- Bi2Si4O11 in P42/m, no. 84: r2SCAN volume 16.6 Å³ per atom